Computed values

LAK on r²SCAN geometries predicts that a Ga atom (bonded to 4 O; 2.52 Å from the defect) at interstitial H (charge -1; as H on metal; nearest metals Ga at 1.6 Å, Zn at 2.2 Å, Ga at 2.5 Å, Zn at 2.9 Å and Zn at 3.0 Å) in amorphous Ga-Zn oxide (Ga:Zn = 1:1) (remark: such values missed their lab check; a learned potential made the glass; usually not the lowest form at this charge) has a quadrupole coupling C_Q of ⁷¹Ga of 22.6 MHz. HSE06 on r²SCAN geometries gives a Ga atom (bonded to 4 O; 3.16 Å from the defect) at an O vacancy (charge 0; the missing O was bonded to 3 Ga; nearest metals Ga at 1.5 Å, Ga at 1.5 Å, Ga at 2.0 Å, Ga at 3.2 Å and Zn at 3.3 Å) in a-Ga-Zn-O (cation ratio Ga:Zn = 5:1) (remark: such values missed their lab check; a learned potential made the glass) a quadrupole coupling C_Q of ⁷¹Ga of 17.1 MHz. HSE06 on r²SCAN geometries predicts that a Ga atom (bonded to 4 O; 3.52 Å from the defect) at an O vacancy holding one H (charge +1; as H on metal; the missing O was bonded to 2 Ga and 2 Zn; nearest metals Ga at 2.2 Å, Zn at 2.4 Å, Ga at 2.4 Å, Zn at 2.6 Å and Ga at 3.5 Å) in a-Ga-Zn-O (cation ratio Ga:Zn = 2:1) (remark: such values missed their lab check; a learned potential made the glass; the sign means little, as η is near 1) has a quadrupole coupling C_Q of ⁷¹Ga of -10.1 MHz. HSE06 on r²SCAN geometries gives a Ga atom (bonded to 5 O; 3.66 Å from the defect) at an O vacancy holding one H (charge -1; as H on metal; the missing O was bonded to 1 In and 2 Ga; nearest metals Ga at 1.6 Å, Ga at 2.0 Å, In at 2.2 Å, Ga at 3.3 Å and Ga at 3.3 Å) in a-In-Ga-O (cation ratio In:Ga = 1:5) (remark: such values missed their lab check; a learned potential made the glass; metals trap two of the electrons, and in HSE06 such forms are almost never as stable as charge +1) a quadrupole coupling C_Q of ⁷¹Ga of -12.8 MHz. HSE06 on r²SCAN geometries predicts that a Ga atom (with a share of the trapped electrons; neighbours O at 1.81, 1.92 and 1.95 Å; nearest metal Ga at 2.45 Å; 4.79 Å from the defect) at interstitial H (charge -1; as a hydroxyl; nearest metals Ga at 2.4 Å, Ga at 2.5 Å, Ga at 2.7 Å, Ga at 2.9 Å and Ga at 3.2 Å) in non-crystalline Ga$_{2}$O$_{3}$ (remark: such values missed their lab check; a learned potential made the glass; metals trap two of the electrons; includes a lasting rearrangement of the glass) has a quadrupole coupling C_Q of ⁷¹Ga of 25.0 MHz and a field-gradient asymmetry η of 0.68. r²SCAN gives a Ga atom (bonded to 5 O; to 4 O without the defect; 3.88 Å from the defect) at an O vacancy holding two H (charge 0; as two H on metals; the missing O was bonded to 3 Ga; nearest metals Ga at 2.1 Å, Ga at 2.3 Å, Ga at 2.9 Å, Zn at 3.0 Å and Ga at 3.2 Å) in amorphous mixed oxide of indium, gallium and zinc in the atomic proportions 1:4:1 (remark: such values missed their lab check; a learned potential made the glass; includes a lasting rearrangement of the glass) a quadrupole coupling C_Q of ⁷¹Ga of -17.2 MHz and a field-gradient asymmetry η of 0.19. r²SCAN predicts that a Ga atom (neighbours O at 1.84, 1.92, 1.96 and 2.21 Å; H at 1.58 Å; nearest metal Ga at 3.14 Å; 1.58 Å from the defect) at an O vacancy holding two H (charge 0; as two H on metals; the missing O was bonded to 2 In and 1 Ga; nearest metals Ga at 1.9 Å, Ga at 2.7 Å, In at 2.9 Å, Ga at 3.2 Å and In at 3.3 Å) in a-In-Ga-O (cation ratio In:Ga = 1:2) (remark: such values missed their lab check; a learned potential made the glass) has a quadrupole coupling C_Q of ⁷¹Ga of -25.4 MHz and a field-gradient asymmetry η of 0.35.